Computed values

At the RPBE//rev-vdW-DF2 level, the reaction SiH2I2* → SiHI2* + H* on Si-terminated Mo5Si3(110) (remark: not checked against measurements) shows a ΔE<sub>rxn</sub> (species adsorbed separately) of -0.80 eV. At the RPBE//rev-vdW-DF2 level, cyclo[C(CH<sub>2</sub>CH<sub>3</sub>)(SiI)CHCHCHCH]* + * → cyclo[C(CH<sub>2</sub>CH<sub>3</sub>)(Si)CHCHCHCH]* + I* on Ni/Si-terminated NiSi(010), Miller indices referred to axes with b < a < c (remark: not checked against measurements) shows a ΔE<sub>rxn</sub> (species adsorbed separately) of -0.07 eV. At the r2SCAN+rVV10 level, the reaction Y-O + NH3 → Y-NH2 + H-O of one molecule with one Y-O bond in glassy Y<sub>2</sub>Si<sub>2</sub>O<sub>7</sub> (one bond, 2.26 Å, low-TS and low-product site, attacked Y: 8 O, leaving O: 1 Si, 2 Y, at 98° and 141° to the bond) (remark: this method missed its lab check on reaction energies; a learned potential made the glass; other bonds change too; the search is unsure in glasses with a metal; the attacked bond doesn't fully break) shows a net reaction energy E<sub>rxn</sub> (reference: molecule in vacuum and empty glass matrix, negative values favorable) of -0.60 eV. At the rev-vdW-DF2 level, the reaction Al(CH3)* → Al* + CH3* on Al/Rh-terminated RhAl(110) precovered with 5.9 P per nm² (slab cell with a surface area of 1.01 nm²) (remark: this method puts whole depositions too far uphill; the surface itself rearranges) shows a ΔE<sub>rxn</sub> (species adsorbed separately) of 0.11 eV. According to RPBE//rev-vdW-DF2, the reaction CH3C(O)2CHC(C)O* → CH3C(O)2CHCO* + C* on Ir(100) (remark: not checked against measurements) has a ΔE<sub>rxn</sub> (species adsorbed separately) of -0.44 eV. At the r2SCAN+rVV10//rev-vdW-DF2 level, the reaction Ti(N(CH3)2)2Cl2* + H* → Ti(N(CH3)2)2Cl* + HCl* on Si/Ti-terminated Ti5Si3(0001) (remark: this method puts whole depositions too far uphill; run without spin, with rev-vdW-DF2's change with spin added; the program warned about an electronic state) shows a ΔE<sub>rxn</sub> (species adsorbed separately) of 2.53 eV. At the rev-vdW-DF2 level, SiI<sub>2</sub>OCH(CH<sub>3</sub>)<sub>2</sub>* → CH<sub>3</sub>CH(CH<sub>3</sub>)O* + SiI<sub>2</sub>* on the Si/Ti-terminated C54-TiSi<sub>2</sub>(131) surface, indexed with a < b < c (remark: not checked against measurements) shows a ΔE<sub>rxn</sub> (species adsorbed separately) of -0.11 eV. At the r2SCAN+rVV10//rev-vdW-DF2 level, the reaction Mo((CH3)3CN)2(NH3)* → Mo((CH3)3CNH)((CH3)3CN)(NH2)* on Mo/N-terminated β-Mo2N(001) (remark: this method puts whole depositions too far uphill; the program warned about an electronic state) shows a ΔE<sub>rxn</sub> (species adsorbed separately) of -0.63 eV.